1. *(CH3)3CNH2 → *CH3C(CH2)(CH3)NH2 + *H on CH2CHCH2*-precovered Mo(110), 2.7 CH2CHCH2* nm⁻², 1.12 nm² cell: rev-vdW-DF2 (remark: this method missed its lab check on clean surfaces' barriers; any barrier to entering the layer is left out) apparent activation energy relative to the gas-phase reactant -0.27 eV
2. (CH3)2NNH2* → N(CH3)2* + NH2* on NH/Ru(0001) (NH precoverage = 9.8 nm⁻²), 1.02 nm² cell: optB88-vdW//rev-vdW-DF2 (remark: the same calculation in rev-vdW-DF2 missed its lab check on clean surfaces' barriers; the layer rearranges into a higher form than its reference, and a lower one may exist; any barrier to entering the layer is left out) apparent activation energy relative to the gas-phase reactant -0.06 eV
3. reaction Ir(EtCp)(cod)* → Ir(cod)* + (EtCp)* on Ir(111) precovered with 3.7 CO per nm², 1.61 nm² cell, cod: 1,5-cyclooctadiene: RPBE//rev-vdW-DF2 (remark: the barrier may be too high, as the path starts above the reactants' lowest state; any barrier to entering the layer is left out; DFT didn't follow the whole path) apparent activation energy relative to the gas-phase reactant 2.44 eV
4. dissociation of adsorbed N2H4 into 2 adsorbed NH2 on Rh(111) at a Cp precoverage of 1.9 nm⁻², 1.57 nm² surface supercell: RPBE//rev-vdW-DF2 (remark: any barrier to entering the layer is left out) apparent activation energy relative to the gas-phase reactant 0.24 eV